Simulation summary

Task: estimate the r²SCAN result for Au5Cu (No. 189) (cell parameters taken from Au5Ag).
Answer: mean distance to the nearest neighbour 2.857 Å and mean distance from the Cu site to its 12 nearest neighbours 2.906 Å

Task: estimate the r²SCAN result for Hf2TiSi6 (No. 21).
Answer: calculated band gap 0.00 eV